First-principles data

We ran DFT-HSE06 on cubic Sr<sub>2</sub>AgSb (Fm-3m, no. 225) and found that its formation energy is -0.8 eV atom⁻¹.